{"formula": "cubic Fe (110) deposited on monoclinic Ta2O5 (100)", "xc": "r2SCAN+rVV10", "shortest distance across [Å]": 1.92, "interface dipole [eV]": -0.22}
{"formula": "PdGa5/GaAs (110) interface", "xc": "DFT-r2SCAN", "interface energy [J/m²]": 0.62}
{"formula": "CsCl-type TbZn (110) deposited on cubic Nb3Pt (110)", "xc": "r2SCAN+rVV10", "work of separation [J/m²]": 3.68, "shortest distance across [Å]": 2.50, "contact potential [eV]": -1.21}
{"formula": "Ga-terminated Ti2GaC (0001) covered by Cu (111)", "xc": "r2SCAN+rVV10", "work of separation [J/m²]": 3.13, "work of adhesion (at most twice the metal's surface energy) [J/m²]": 3.13, "contact angle [degrees]": 47, "spacing [Å]": 2.05}